Calculated properties

antifluorite Li$_{2}$Se, ε$_{biax}$ = +2% in the (111) plane | PET-OMat-S (machine-learned potential) | mean lattice thermal conductivity at 300 K 6.396 W/(m K) | lattice thermal conductivity across the c axis at 300 K 6.247 W/(m K) | lattice thermal conductivity along the c axis at 300 K 6.694 W/(m K) | mean lattice thermal conductivity at 300 K with a single isotope of each element 6.711 W/(m K)
InAl2P2As (P3m1) | r2SCAN meta-GGA | hole mass (harmonic mean over directions) 0.292 m_e